Computed values

Crystal & Space group & System & Functional & Remark & Result \\
\hline
(010) monoclinic PtSr$_2$Zn surface & P2$_1$/m & thickness t = 4.4 Å & SevenNet-0 (machine-learned potential) & - & specific surface energy 0.41 J m⁻² \\
(001) tetragonal LuPb$_2$ surface & I4/mmm & thickness t = 11.0 Å & hybrid DFT (HSE06) & doubtful & mean density of states in a window of roughly ±0.2 eV centred on E$_F$ 0.520 states/eV per atom \\
tetragonal AgCaLaMg & P4mm & indium at the magnesium position, 1/8 substitution & DFT-PBEsol & - & mean density of states in a window of roughly ±0.4 eV centred on E$_F$ 0.848 states/eV per atom \\
(100) tetragonal CuMg$_2$Sc surface & I4/mmm & thickness t = 6.7 Å & hybrid DFT (HSE06) & doubtful & mean density of states in a window of roughly ±0.2 eV centred on E$_F$ 0.524 states/eV per atom \\
tetragonal MgMnPt$_2$ & P4/mmm & - & PBEsol+DMFT & not the ground state & largest paramagnetic-state d-shell local moment at long times 3.917 Bohr magnetons; highest instantaneous on-site magnetic moment of the d electrons 4.012 Bohr magnetons \\
(11$\bar{2}$0) hexagonal Ba$_2$Cl$_2$PTl surface & P$\bar{6}$m2 & thickness t = 8.9 Å & DFT-PBEsol & - & specific surface energy 0.39 J m⁻² \\
Al3NP2 & Imm2 & C substituting for N, 1 in 9 & DFT (LDA) & doubtful: it includes the strain energy of another functional's geometry & substitution energy 3.46 eV \\
cubic PdV$_2$ & Fd$\bar{3}$m & cobalt at the palladium position, 1/8 substitution & DFT (r2SCAN) & doubtful & total spin magnetic moment of the cell 3.537 Bohr magnetons \\
Al4AsSb3 & P3m1 & (11-20) surface, 8.5 Å film & EV93 & - & ionization potential (IP) 4.81 eV \\
(100) tetragonal Ag$_2$BaGaGe surface & P4/nmm & thickness t = 4.5 Å & HSEsol & doubtful & mean density of states in a window of roughly ±0.2 eV centred on E$_F$ 0.293 states/eV per atom \\
CdSnHg2Se4 & Pmn21 & - & N12 & - & calculated minimum direct band gap 0.988 eV \\
(100) orthorhombic ordered Ga$_{0.5}$Al$_{0.5}$Sb surface & Pca2$_1$ & thickness t = 15.0 Å & DFT (r2SCAN) & - & electron affinity 4.27 eV \\
HfTiTe4 & P2/m & - & optB86b-vdW & - & mean density of states in a window of roughly ±0.2 eV centred on E$_F$ 0.398 states/eV per atom \\
(10$\bar{1}$0) D019 Ir$_3$Mo surface & - & thickness t = 14.2 Å & DFT-PBEsol & - & specific surface energy 3.27 J m⁻² \\
orthorhombic As$_2$Sc$_7$Te$_2$ & Imm2 & neutral arsenic vacancy, 33-atom cell, chemical potentials of the pure elements & DFT-PBEsol & - & E$_f$ 4.00 eV \\
CuP4 & P21/c & (010) surface, 4.8 Å film & r²SCAN+D3(BJ)-ATM & - & E$_{vac}$ − E$_F$ 5.02 eV \\